## NdTeSe2O [P4/nmm]
GGA-PBEsol results
formation energy from the elements: -1.5 eV atom⁻¹

## Cs2 K1 La3 Se3 Te3 [P1]
r²SCAN results
cell volume per atom: 39 Å3/atom

## K2NaOBr [P4/mmm]
GAM results
lowest Γ-point phonon frequency excluding acoustic modes (imaginary reported as negative): -63.94 1/cm

## Au1 Ni2 Sn1 [P4/mmm]
HSE12+SOC results
density of states N(E) averaged over approximately EF ± 0.2 eV: 0.269 states/eV per atom
average electron speed at the Fermi level: 7.571 10⁵ m/s